As1 In2 P1 (P3m1, trigonal) by PET-OMAD-S (machine-learned potential) => volume 27 Å³/atom
As1 Cd2 I1 (P3m1, trigonal), on the lattice of Hg2AsI by r²SCAN => density of states within about 0.2 eV of the Fermi level 0.128 states/eV per atom
TaNiAl2 (I4/mmm), on the lattice of TaNiGa2 by PW91 => computed band gap 0.0 eV
Cd1 Mo1 S6 Sr2 (I4/m, tetragonal) by PET-OMat-S (machine-learned potential) => shear modulus (Hill average) 18.03 GPa, Young's modulus (Hill average) 49.02 GPa, elastic constant C11 86.06 GPa, elastic constant C12 42.51 GPa, elastic constant C13 44.08 GPa, elastic constant C33 90.12 GPa
Si2O3H2 (R-3), -1.2% uniaxial strain along [0001] by HSE06@PBE => computed band gap 8.1 eV
Pt3Ni5Si4 (P3m1), +2.25% biaxial strain in the (10-10) plane, other dimensions held by PBEsol => mean distance to the nearest neighbour 2.346 Å, shortest distance from Si to its first shell of neighbours 2.257 Å, longest distance from Si to its first shell of neighbours 3.097 Å
Mo3 W1 (Pmma, orthorhombic) by PET-MAD-S 1.6 (machine-learned potential) => volume 16 Å³/atom
Nb1 Ti1 (R-3m, rhombohedral), at 5 GPa by PET-OMat-S (machine-learned potential) => volume 17 Å³/atom
C8 Co5 (F-43m, cubic) by PBEsol => net moment 0.1 μB/atom
NbCrMo (P3m1) by PBE => density of states within about 0.2 eV of the Fermi level 0.600 states/eV per atom, mean Fermi velocity 6.412 10⁵ m/s
Rh2 Sr1 V2 (Fddd, orthorhombic) by PBE => largest spin moment on one atom 0.940 μB
NiPd2In (F-43m) by PET-OMAD-S (machine-learned potential) => volume 15 Å³/atom